| Formula | System | Theory | Remark | Result |
|---|---|---|---|---|
| H_i point defect near the interface of a-Al2O3 on a-SiO2 | distance to interface 2 = 1.5 Å, in a-SiO2, CN(O) = 1 at q = +1, CN(Al) = 1 at q = -1 | HSE06 | one site in one model; a metastable level; the H stays a proton, with its electrons on the stack's own atoms; this method missed its lab check | ε(0/-1) − E_VBM, a-SiO2 3.20 eV; separation between the amorphous SiO2 conduction-band edge and the 0/-1 trap level, EC − Et 4.28 eV |
| near-interface carbon interstitial in SiO2/4H-SiC(1-100) | at a depth of 5.7 Å in amorphous SiO2 from interface 1, first shell of 1 O + 1 Si for defect charge +2 and 1 O + 2 Si for -2 | HSE06 | one site in one model; a metastable level; includes a wider rearrangement of the stack; this method missed its lab check | ε(+1/0) − E_VBM, a-SiO2 2.69 eV; separation between the amorphous SiO2 conduction-band edge and the +1/0 trap level, EC − Et 4.78 eV |
| Si dangling bond (backed by three N) near the interface of SiO2 on Si3N4 (model 2) | 2.3 Å into the a-Si3N4 from interface 1 | HSE06 | one site in one model; this method missed its lab check | ε(0/-1) − E_VBM, a-SiO2 5.44 eV; separation between the amorphous SiO2 conduction-band edge and the 0/-1 trap level, EC − Et 2.03 eV |
| regular Hf atom (as a self-trapping site) near the interface of amorphous HfO2 on amorphous SiO2 | at a depth of 1.7 Å in amorphous HfO2 from interface 1, 6-fold coordinated by O | HSE06 | one site in one model; the glass itself may hold the carrier; this method missed its lab check | ε(-1/-2) − E_VBM, a-SiO2 6.30 eV; separation between the amorphous SiO2 conduction-band edge and the -1/-2 trap level, EC − Et 1.17 eV |